Calculated properties

formula & symmetry & system & theory & remark & result \\
\hline
Nb$_4$C$_3$N & P4/mmm & - & PET-MAD-S 1.6 (machine-learned potential) & - & volume per atom 11 Å^3/atom \\
Be$_2$TeO & Cmmm & - & LDA & - & volume per atom 14 Å^3/atom \\
BaSrMgB2S6 & Cm & -1% biaxial strain in the (100) plane & r2SCANh & - & calculated electronic band gap 2.6 eV \\
AlLa$_2$ & P4/mmm & - & GGA-PBEsol & - & bulk resistivity × MFP, c direction 25.13 10⁻¹⁶ Ω m² \\
CdGe$_2$I$_6$ & C2/m & - & HSE06 & - & calculated lowest direct bandgap 2.983 eV \\
GaAl2P3 & Immm & - & GGA-PBEsol & - & min. optical phonon freq. at Γ (imag. as negative) 102.1 cm-1 \\
TiTaMnPt & F-43m & - & HSE06 & doubtful: the cell is unstable against strain in DFT & incompressibility 228 GPa \\
SrTe2 & C2/c & - & B3PW91 & - & calculated electronic band gap 1.2 eV \\
PtV$_2$S$_4$Se$_2$ & C2/m & - & BEEF-vdW & - & volume per atom 20 Å^3/atom \\
CuPb$_2$As$_3$ & Cc & - & PET-MAD-S 1.6 (machine-learned potential) & without LO-TO splitting & maximum zone-center phonon frequency (no LO-TO splitting) 241 cm-1 \\
Li$_2$CrOCl$_5$ & Cm & - & HSE06 & - & E$_{form}$ -1.4 eV/atom \\
IrSi$_2$ & I4/mcm & - & BLYP+SOC & - & electronic DOS in a window of about ±0.2 eV centered on the Fermi energy 0.278 states/eV per atom \\